Computed values

adsorbed Ta monomer on W(110) stretched biaxially by 3%
functional: r2SCAN+rVV10
remark: this method missed its lab check on metal adatoms
adsorption energy relative to the free atom (negative = bound): -7.627 eV

dissociation of adsorbed HCOOH into adsorbed CHOH and O on Cl-precovered Ru(0001) (5.9 Cl atoms per nm²), A = 1.02 nm²
functional: optB88-vdW//rev-vdW-DF2
remark: the same calculation in rev-vdW-DF2 missed its lab check on clean surfaces' barriers; an adsorbed state may be short-lived
reverse barrier height, Eb,rev, from products at infinite separation on the surface: 0.93 eV

diamond-cubic Ge (Fd-3m), Ir on Ge's site, charge -1, no free-carrier scattering, 1e20 defects/cm³, 300 K, relaxation-time approximation
functional: r2SCAN + T-matrix and Boltzmann transport
remark: this method missed its lab check on dopants that give free carriers; rough, as its electronic state depends on the k-points
phonon frequency at 50% cumulative lattice thermal conductivity: 2.4 THz
cutoff phonon mean free path for 50% accumulation of κ_lat: 56 nm

zinc-blende GaAs (F-43m), C on As's site next to Si on Ga's site, charge 0, C3v symmetry
functional: HSE06 at r2SCAN's lattice
C-Si bond distance at the defect in the 64-site cell with one k-point: 1.913 angstrom